Calculated properties

Task: estimate the r²SCAN result for Y2TiPd3Ga4 [P-4m2].
Answer: width of the photon-energy range with hyperbolic dispersion 0.00 eV and average interband contribution to Im(ε) in the 800–2500 nm range 41

Q: What does r²SCAN give for ScTaRh2 [P4/mmm]?
A: The width of the photon-energy range with hyperbolic dispersion is 0.00 eV and the average interband contribution to Im(ε) in the 800–2500 nm range is 32.